Computed values

In$_{5}$B$_{2}$AsSb$_{6}$ in R3m, No. 160 / PET-OMAD-S (machine-learned potential) / polycrystalline shear modulus in the Voigt-Reuss-Hill approximation 19.82 GPa / Young's modulus E in the Hill approximation 52.61 GPa / elastic stiffness coefficient c$_{11}$ 73.08 GPa / elastic stiffness coefficient c$_{12}$ 33.78 GPa / elastic stiffness coefficient c$_{13}$ 35.06 GPa / elastic stiffness coefficient c$_{33}$ 110.4 GPa